DFT results

| Formula | Symmetry | System | Functional | Remark | Result |
|---|---|---|---|---|---|
| vacancy-ordered double perovskite HfCs2Cl6 (110) surface | - | thickness t = 10.9 Å | PBE | doubtful: it includes the strain energy of another functional's geometry | surface energy 0.07 J/m² |
| orthorhombic Al2In2Ba (010) surface | Imm2 | thickness t = 9.5 Å | PET-OMAD-S (machine-learned potential) | - | surface energy 0.63 J/m² |
| cubic EuB6 | Pm-3m | strontium-for-europium substitution (Sr_Eu), 1 of 4 replaced | PBEsol | - | substitution energy 0.31 eV |
| GaS | P63mc | neutral Ga vacancy (site 2 of 4), 48-atom cell | PBE+D3(BJ) | doubtful | net spin moment of the cell 0.119 μB; largest spin moment on one atom 0.007 μB |
| trigonal RuTiZrSr3O9 | P3m1 | - | r2SCAN | doubtful: the cell and its end members may not have kept one structure | energy of mixing from Sr3Ti2RuO9 and Sr3Zr2RuO9 in the P-3m1 structure 1.354 meV/atom |
| orthorhombic CsNC (010) surface | Amm2 | thickness t = 17.2 Å | HSE06 | - | ionization potential 6.76 eV |
| NbWSi4 | Cmmm | (100) surface, 4.6 Å film | r2SCAN | - | mean distance to the nearest neighbour 2.506 Å; distance between the film's outermost nuclei 2.676 Å; shortest distance between two atoms 2.446 Å |
| portlandite (CaH2O2) | - | freestanding sheet, 2 monolayers | PBE+D3(BJ) | - | electron affinity 1.09 eV |
| orthorhombic NiGe | Pnma | (010) surface, 6.9 Å film | PBEsol | - | work function 4.69 eV |
| monoclinic BiCdO2Br (010) surface | P21/m | thickness t = 8.4 Å | PBE+D3(BJ) | - | electron affinity 3.41 eV |
| trigonal Ta2ZrC3 | P-3m1 | neutral vacancy on the tantalum sublattice (V_Ta), supercell size: 24 atoms | r2SCAN | - | density of states within about 0.4 eV of the Fermi level 0.222 states/eV per atom |
| trigonal Te (0001) surface | P3121 | thickness t = 6.0 Å | PBE+D3(BJ) | doubtful: it includes the strain energy of another functional's geometry | surface energy 0.46 J/m² |